DFT results

ordered CaMg$_{1.5}$Zn$_{0.5}$ (space group R-3m, No. 166)
functional: r²SCAN
resistivity from phonons at 300 K (in the basal plane): 14.85 μΩ cm
resistivity from phonons at 300 K (along c): 13.57 μΩ cm
electron-phonon coupling constant λ: 0.400
electrons' mean free path at 300 K: 9.661 nm

NiAu$_3$ (space group I4/mmm, No. 139)
functional: PBEsol
resistivity from phonons at 300 K (in the basal plane): 2.812 μΩ cm
resistivity from phonons at 300 K (along c): 2.376 μΩ cm
electron-phonon coupling constant λ: 0.097
electrons' mean free path at 300 K: 35.77 nm

Mo$_4$Cu (space group I4/m, No. 87), constrained to the Mo$_4$Ag lattice
functional: r²SCAN
resistivity from phonons at 300 K (in the basal plane): 60.25 μΩ cm
resistivity from phonons at 300 K (along c): 38.86 μΩ cm
electron-phonon coupling constant λ: 1.151
electrons' mean free path at 300 K: 2.308 nm

Ag$_3$Sn (space group I4/mmm, No. 139)
functional: r²SCAN
resistivity from phonons at 300 K (in the basal plane): 9.545 μΩ cm
resistivity from phonons at 300 K (along c): 11.54 μΩ cm
electron-phonon coupling constant λ: 0.437
electrons' mean free path at 300 K: 11.84 nm
measured: Ag3Sn (Cu3Ti type (oP8), Pmmn): resistivity = 12.5 μΩ cm

V$_4$AlC$_2$P (space group P-6m2, No. 187)
functional: r²SCAN
resistivity from phonons at 300 K (in the basal plane): 14.44 μΩ cm
resistivity from phonons at 300 K (along c): 68.06 μΩ cm
electron-phonon coupling constant λ: 0.171
electrons' mean free path at 300 K: 10.86 nm

CaPdAuAg (space group I-4m2)
functional: r²SCAN
resistivity from phonons at 300 K (in the basal plane): 7.383 μΩ cm
resistivity from phonons at 300 K (along c): 6.092 μΩ cm
electron-phonon coupling constant λ: 0.173
electrons' mean free path at 300 K: 22.86 nm

RhPd (space group P4/mmm, No. 123), constrained to the RhNi lattice
functional: r²SCAN
resistivity from phonons at 300 K (in the basal plane): 3.621 μΩ cm
resistivity from phonons at 300 K (along c): 3.430 μΩ cm
electron-phonon coupling constant λ: 0.286
electrons' mean free path at 300 K: 11.93 nm

Mo, [001] axis strained uniaxially by +3%
functional: PBEsol
resistivity from phonons at 300 K (in the basal plane): 5.832 μΩ cm
resistivity from phonons at 300 K (along c): 5.926 μΩ cm
electron-phonon coupling constant λ: 0.452
electrons' mean free path at 300 K: 11.74 nm
measured: unstrained Mo (Im-3m): resistivity = 5.2 μΩ cm (bulk); unstrained Mo (bcc, Im-3m): resistivity = 5.03 μΩ cm (273 K), electron–phonon coupling constant = 0.41

Zr$_2$C (space group P-3m1, No. 164), constrained to the Ta$_2$C lattice
functional: PBEsol
resistivity from phonons at 300 K (in the basal plane): 20.73 μΩ cm
resistivity from phonons at 300 K (along c): 22.82 μΩ cm
electron-phonon coupling constant λ: 0.443
electrons' mean free path at 300 K: 4.694 nm

YScCdAg (space group P4mm)
functional: PBEsol
remark: doubtful
resistivity from phonons at 300 K (in the basal plane): 37.20 μΩ cm
electron-phonon coupling constant λ: 0.466
electrons' mean free path at 300 K: 3.213 nm

ordered ZrW$_{0.5}$Mo$_{1.5}$ (space group R-3m, No. 166)
functional: r²SCAN
resistivity from phonons at 300 K (in the basal plane): 12.40 μΩ cm
resistivity from phonons at 300 K (along c): 13.08 μΩ cm
electron-phonon coupling constant λ: 0.269
electrons' mean free path at 300 K: 11.01 nm

Ti$_2$VSn (space group P4/mmm, No. 123)
functional: r²SCAN
resistivity from phonons at 300 K (in the basal plane): 47.47 μΩ cm
resistivity from phonons at 300 K (along c): 52.27 μΩ cm
electron-phonon coupling constant λ: 0.590
electrons' mean free path at 300 K: 2.940 nm